First-principles data

At the r2SCAN+rVV10 level, Y2SiTe (R-3m, No. 166) shows a magnetic moment per atom of 0.00 μB per atom.
According to HSE, ZrAuIn (F-43m) has an enthalpy of formation of -0.58 eV atom⁻¹.
According to r²SCAN, orthorhombic FeSi2 has an enthalpy of formation of -0.28 eV atom⁻¹. In the lab, FeSi2 (Cmce) shows a formation enthalpy of -81.6 kJ/mol, or -0.282 eV/atom (298 K).
At the r2SCAN+rVV10 level, Hg3Tl2Te4 (C2/c, No. 15) shows a magnetic moment per atom of 0.00 μB per atom.
According to the Bethe-Salpeter equation (on r2SCAN's bands), Ca3PbTi4O12 (Pm) has a Bethe-Salpeter binding energy Eb of the first singlet exciton of 0.267 eV and an energy of the first non-dark singlet exciton relative to the lowest singlet of 94 meV.
At the HSE level, TiCu4Te4 (P-43m, No. 215) shows a calculated Eg^dir of 1.73 eV.
According to r²SCAN, MoB (I41/amd, No. 141) has an electrical resistivity of a square nanowire 8 nm wide at 300 K (r2SCAN) of 23.7 uOhm cm.
At the r²SCAN level, ScZrN2 (R-3m) shows a K0 of 237 GPa.
At the r²SCAN level, BiNb3 (Pm-3n, No. 223) shows a vF (rms) of 3.13 10⁵ m/s, a plasma frequency ωp along a of 2.13 eV, a plasma frequency along the b axis of 2.13 eV and a plasma energy along the c direction of 2.13 eV.
According to Meep, on r2SCAN, Tl2Au4Sb (P-1, No. 2) has an extinction ratio of the wire grid at 193 nm of 11.2 dB and a WGP transmittance at 193 nm of 24 %.
At the r2SCAN, with independent particles level, CoFe6Ge (R-3m, No. 166) shows a k_film(193 nm) of 1.65, a n_film(193 nm) of 1.61 and a thickness giving an optical density (OD) of 3 at a wavelength of 193 nm of 66 nm.
According to linear response in PBEsol, Ti3InN2 (P63/mmc, No. 194) has an electron-phonon coupling constant of 0.53.
At the r²SCAN level, Al2Ni(1 0 0) (I4/mmm, No. 139) (treated as non-magnetic) shows an E_surf of 1.68 J m⁻².
According to r2SCAN+U, BaSm2CoO5 (Imm2) has a K0 of 131 GPa.
At the r2SCAN+rVV10, harmonic level, Sn4Na2O9 (P-3c1, No. 165) (element: Na) shows a minimum optical phonon frequency at q = 0 (r2SCAN, imaginary given as negative) of 71 1/cm, a highest q = 0 phonon frequency from the analytic part of the r2SCAN dynamical matrix of 746 1/cm, a minimum r2SCAN phonon frequency at cell-doubling zone-boundary points (negative if imaginary) of 37 1/cm, a r²SCAN minimum phonon frequency (negative if imaginary, otherwise set to 0) of 0 1/cm, a maximum phonon wavenumber at the r2SCAN level of 746 1/cm and a centre of gravity of the r²SCAN vibrational density of states of 360 1/cm.
At the r²SCAN level, Ga2InY2(2 1 1) (P4/mbm, No. 127) shows a vacuum work function of 3.88 eV.